crystal; space group; system; functional; in-plane ρ0 × λ (⊥ c) [10⁻¹⁶ Ω m²]; ρ × λ parallel to the c axis [10⁻¹⁶ Ω m²]
TaPbSe2; P-6m2; at 4 GPa; DFT-PBEsol; 13.39; 53.41